First-principles data

LiPdCu6 [P4/mmm], 1 + 1 superlattice | r2SCAN+SOC | enthalpy of formation: -0.06 eV/atom
Hf3Ru2Ir [P4/mmm] | r2SCAN | calculated band gap Eg: 0.00 eV